When the band of the umbrella of GeH3 bonded to Ge (2 modes per cell) at the reacting site after the step Ge2H6(g) → GeH3* + GeH3* (at the two atoms of one dimer (bare Ge and bare Ge)) on otherwise H-covered Si(001)-2×1 (2.4 nm² cell) is calculated with DFT-PBEsol (remark: not checked against measurements; the product may have lower forms; rough, from few k-points), the total in-plane IR intensity per cell (both components added) is 300 km/mol.

When the band of the umbrella of CH3 bonded to C (6 modes per cell) at the reacting site after the step O-H* + Mo(NtBu)2(NMe2)2 → O-Mo(NtBu)2(NMe2)* + HNMe2 on α-cristobalite SiO2(101) with 4.9 single silanols per nm² (1.6 nm² cell) is calculated with DFT-PBEsol (remark: not checked against measurements; the product may have lower forms), the IR band intensity per simulation cell (electric field along the surface normal) is 19 km/mol.